DFT results

Formula; Space group; Case; Functional; Remark; Result
tetragonal MnRh₂Ti₃; #123; substitutional tungsten impurity at the titanium site (14-fold site), site fraction 1/12; r2SCAN+SOC; -; electronic DOS in a window of about ±0.4 eV centered on the Fermi energy 0.818 states/eV per atom
tetragonal AgAl₇La₂; #115; substitutional germanium impurity at the aluminum site (site 2 of 5), site fraction 1/28; r2SCAN; -; electronic DOS in a window of about ±0.4 eV centered on the Fermi energy 0.347 states/eV per atom
orthorhombic BaCu₂Si; #59; neutral copper self-interstitial, simulation box of 32 atoms; HSE12s; -; electronic DOS in a window of about ±0.4 eV centered on the Fermi energy 0.308 states/eV per atom
cubic Ba₂FeO₆Ru; #225; -; r2SCAN; not the ground state; "electronic DOS in a window of about ±0.4 eV centered on the Fermi energy 0.226 states/eV per atom; DOS spin polarization near E_F 65.35 %; maximum site-projected spin moment 4.001 Bohr magnetons"
trigonal Bi₂PtSc₆; #157; neutral bismuth self-interstitial, simulation box of 27 atoms; optB88-vdW; -; electronic DOS in a window of about ±0.4 eV centered on the Fermi energy 1.001 states/eV per atom
rhombohedral ordered Ta₁.₅Nb₁.₅Pt; #155; -; r2SCAN; -; electronic DOS in a window of about ±0.4 eV centered on the Fermi energy 0.968 states/eV per atom
LaCoAs2; C2/m; Cu substituting for Co, 1 in 8; PBEsol; -; "electronic DOS in a window of about ±0.4 eV centered on the Fermi energy 0.697 states/eV per atom; DOS spin polarization near E_F 4.17 %; maximum site-projected spin moment 0.651 Bohr magnetons"
rhombohedral Cd₄S₄SeSn; #160; neutral cadmium-site vacancy (site 1 of 4), simulation box of 30 atoms; r2SCAN; -; electronic DOS in a window of about ±0.4 eV centered on the Fermi energy 0.148 states/eV per atom
trigonal Co₇Rh₄Ru₃; #156; substitutional copper impurity at the rhodium site (site 4 of 4), 8.33% Cu doping; r2SCAN+rVV10; -; "electronic DOS in a window of about ±0.4 eV centered on the Fermi energy 0.998 states/eV per atom; DOS spin polarization near E_F -19.51 %; total magnetization of the cell 40.62 Bohr magnetons; maximum site-projected spin moment 2.035 Bohr magnetons"
monoclinic C₅Ta₂Zr₄; #12; -; BLYP; -; electronic DOS in a window of about ±0.4 eV centered on the Fermi energy 0.301 states/eV per atom
W4Mo5; I4/mmm; -; r2SCAN+SOC; -; electronic DOS in a window of about ±0.4 eV centered on the Fermi energy 0.512 states/eV per atom
monoclinic Li₈Pb₃; #12; -; OFR2; -; electronic DOS in a window of about ±0.4 eV centered on the Fermi energy 0.234 states/eV per atom
orthorhombic TcBr₃ (technetium tribromide); #59; neutral technetium-site vacancy, simulation box of 32 atoms; MGGAC; -; electronic DOS in a window of about ±0.4 eV centered on the Fermi energy 0.943 states/eV per atom
Mg6Pt8ZnCd; Cmmm; -; PBEsol; -; "electronic DOS in a window of about ±0.4 eV centered on the Fermi energy 0.234 states/eV per atom; formation energy referenced to the I4/mmm phases of Mg₃Pt₄Zn and Mg₃Pt₄Cd 4.695 meV atom⁻¹"
tetragonal AsAu₅Mg; #123; neutral gold-site vacancy (10-fold site), simulation box of 28 atoms; PBEsol; -; electronic DOS in a window of about ±0.4 eV centered on the Fermi energy 0.374 states/eV per atom
tetragonal B₂CaCo₂N; #139; -; MVS; -; "electronic DOS in a window of about ±0.4 eV centered on the Fermi energy 0.532 states/eV per atom; DOS spin polarization near E_F -63.60 %; maximum site-projected spin moment 0.729 Bohr magnetons"